{"compound": "BaBi3(111)", "space_group": "Pm-3m, cubic", "system": "11.7 Å thick film", "method": "DFT (r2SCAN)", "density of electronic states g(E) within roughly 0.2 eV on either side of the Fermi level [states/eV per atom]": 0.541}